1. IrPTe(010) [Pmn2_1], 19.6 Å thick layer: SevenNet-l3i5 (machine-learned potential) surface energy per unit area 0.98 J/m^2
2. SnAu2Ba2(010) [Immm], 6.4 Å thick layer: BEEF-vdW (remark: doubtful: it includes the strain energy of another functional's geometry) surface energy per unit area 0.36 J/m^2
3. Cs2Al2P2S [C2/m], (110) surface, 11.2 Å film: r²SCAN+rVV10+SOC (remark: doubtful: it includes the strain energy of another functional's geometry) surface energy per unit area 0.50 J/m^2
4. Al2GaMg2(001) [P2/m], 13.8 Å thick layer: HSE06 (remark: doubtful: it includes the strain energy of another functional's geometry) surface energy per unit area 0.94 J/m^2
5. InGa2As2Sb [Cm], (010) surface, 6.3 Å film: optPBE-vdW (remark: doubtful: it includes the strain energy of another functional's geometry) surface energy per unit area 0.59 J/m^2
6. BaSiSe3(001) [C2/m], 10.7 Å thick layer: vdW-DF3-opt1 (remark: doubtful: it includes the strain energy of another functional's geometry) surface energy per unit area 0.26 J/m^2
7. Cd2Zn3S2Te3 [R3m], (11-20) surface, 6.3 Å film: PET-OMat-S (machine-learned potential) surface energy per unit area 0.21 J/m^2
8. Sc3Rh2In3 [P-62m], (10-10) surface, 12.8 Å film: r2SCAN surface energy per unit area 1.56 J/m^2
9. CaScTiPt2 [I-4m2], (100) surface, 10.9 Å film: rev-vdW-DF2 surface energy per unit area 1.50 J/m^2
10. Rb2AgNiF6 [Fm-3m], (110) surface, 11.9 Å film: HSE06 (remark: doubtful: it includes the strain energy of another functional's geometry) surface energy per unit area 0.31 J/m^2
11. scheelite-type erbium orthovanadate(001), 8.3 Å thick layer: PBEsol (remark: doubtful: the run may have ended in a false, metastable or unconverged electronic or spin state) surface energy per unit area 0.71 J/m^2
12. hcp tin(0001), 10.7 Å thick layer: MS0 surface energy per unit area 0.43 J/m^2; vs experiment: Sn (I41/amd): mean surface energy 0.68 J/m² (at the melting point)
13. InIrZrMg(110) [F-43m], 4.6 Å thick layer: r2SCAN surface energy per unit area 1.45 J/m^2
14. Pd2AsTe(001) [P2_1/c], 8.6 Å thick layer: HSE12s (remark: doubtful: it includes the strain energy of another functional's geometry) surface energy per unit area 0.66 J/m^2
15. RhCsSe2(11-20) [P-3m1], 5.8 Å thick layer: r2SCAN surface energy per unit area 0.52 J/m^2
16. scandium aluminate perovskite(100) [Pnma], 5.2 Å thick layer: r2SCAN surface energy per unit area 1.77 J/m^2
17. ZnV2O6 [Amm2], (110) surface, 3.7 Å film: OFR2 (remark: doubtful: it includes the strain energy of another functional's geometry) surface energy per unit area 0.36 J/m^2
18. AuPtCaSr(110) [F-43m], 5.1 Å thick layer: LDA (remark: doubtful: it includes the strain energy of another functional's geometry) surface energy per unit area 0.65 J/m^2
19. InNa4Br5(100) [I4/m], 9.6 Å thick layer: HSE06 surface energy per unit area 0.13 J/m^2
20. Ta2HfGe2(100) [P4/mbm], 13.9 Å thick layer: HSE06 (remark: doubtful: it includes the strain energy of another functional's geometry) surface energy per unit area 2.45 J/m^2
21. MgCd5Te6 [Cm], (010) surface, 6.9 Å film: HSE06 surface energy per unit area 0.26 J/m^2
22. TiAgAl2 [I-4m2], (100) surface, 5.8 Å film: HSE12 (remark: doubtful: it includes the strain energy of another functional's geometry) surface energy per unit area 1.68 J/m^2
23. Ga4Ta2Sc(101) [I4/mmm], 12.6 Å thick layer: r2SCAN surface energy per unit area 1.65 J/m^2
24. Ga4PdLa(110) [Cmcm], 4.2 Å thick layer: PBEsol surface energy per unit area 1.15 J/m^2
25. Hf2NbVN4 [Cm], (010) surface, 7.8 Å film: PBEsol surface energy per unit area 2.76 J/m^2
26. CoCeGeH(101) [P4/nmm], 10.4 Å thick layer: HSE06 (remark: doubtful: it includes the strain energy of another functional's geometry) surface energy per unit area 1.48 J/m^2
27. Pt3Mg4(0001) [R-3m], 7.1 Å thick layer: r2SCAN surface energy per unit area 0.98 J/m^2
28. BaAlSiF [P4/nmm], (100) surface, 8.4 Å film: r²SCAN+D4+SOC surface energy per unit area 0.83 J/m^2
29. Ca3SrGe2(010) [Pmc2_1], 9.0 Å thick layer: r²SCAN+D3(BJ)-ATM surface energy per unit area 0.77 J/m^2
30. Au4HfSc(010) [C2/m], 8.8 Å thick layer: PET-OMat-S (machine-learned potential) surface energy per unit area 1.69 J/m^2
31. Ge2SbTe4 [C2/m], (110) surface, 7.8 Å film: HSEsol (remark: doubtful: it includes the strain energy of another functional's geometry) surface energy per unit area 0.26 J/m^2
32. Ag2Zn3Ga2 [C2/m], (001) surface, 13.0 Å film: PBEsol surface energy per unit area 0.75 J/m^2